DFT results

DFT (r2SCAN) predicts that La₂RhSi₃ (space group No. 69) has a plasma frequency of 1.84 eV, a rms Fermi velocity of 3.50 ×10⁵ m/s, a resistivity times mean free path of 53.9 ×10⁻¹⁶ Ω m², a lowest plasma frequency of 1.62 eV, a highest plasma frequency of 2.08 eV and a resistivity times mean free path along best axis of 43.5 ×10⁻¹⁶ Ω m².